First-principles data

compound & symmetry & system & functional & remark & result & measured \\
\hline
(010)-oriented Fe$_4$ZrBaP$_4$ surface & C2/m & film thickness 7.7 Å & PBEsol & doubtful & density of states within about 0.2 eV of the Fermi level 0.864 states/eV per atom & - \\
HfSeTe & P3m1 & ultrathin sheet, 1-layer & vdW-DF-C09 & - & density of states within about 0.2 eV of the Fermi level 0.205 states/eV per atom & - \\
rock-salt MnO & - & - & PW91 & not the ground state & density of states within about 0.2 eV of the Fermi level 0.468 states/eV per atom; mean Fermi velocity 3.606 10⁵ m/s; spin polarisation near the Fermi level 41.28 %; largest spin moment on one atom 4.212 μB & ordered moment = 5 μB (for Mn, neutron diffraction) \\
(110)-oriented Co$_3$La$_2$ surface & Cmce & film thickness 8.5 Å & r2SCAN & - & density of states within about 0.2 eV of the Fermi level 0.831 states/eV per atom; spin polarisation near the Fermi level -39.27 %; largest spin moment on one atom 1.622 μB & - \\
W$_{2}$HfMoS$_{4}$Se$_{4}$ & Pm & sheet, 2 layers & PBE+D3(BJ) & - & density of states within about 0.2 eV of the Fermi level 0.383 states/eV per atom & - \\
Ga2AlBi3 & I-4m2 & - & PBE & doubtful & density of states within about 0.2 eV of the Fermi level 0.058 states/eV per atom & - \\
(11-20)-oriented hcp Lu surface & - & film thickness 10.5 Å & PBEsol & - & density of states within about 0.2 eV of the Fermi level 1.854 states/eV per atom & - \\
CuNi & - & film with its surfaces parallel to the (001) planes, t$_{film}$ ≈ 8 Å, surface ∥ parent {311}_cubic & PBEsol & - & density of states within about 0.2 eV of the Fermi level 1.256 states/eV per atom & - \\
GeSb2Se2Te2 & R-3m & - & r2SCAN+SOC & doubtful & density of states within about 0.2 eV of the Fermi level 0.126 states/eV per atom & - \\
(100)-oriented Al$_4$Ba surface & I4/mmm & film thickness 11.3 Å & PBE & - & density of states within about 0.2 eV of the Fermi level 0.434 states/eV per atom & - \\
(100)-oriented CaN$_2$ surface & I4/mmm & film thickness 5.3 Å & PBEsol & - & density of states within about 0.2 eV of the Fermi level 0.609 states/eV per atom & - \\
MgCuAl2 & Cmcm & (001) surface, 14.1 Å film & PBE & - & density of states within about 0.2 eV of the Fermi level 0.372 states/eV per atom & - \\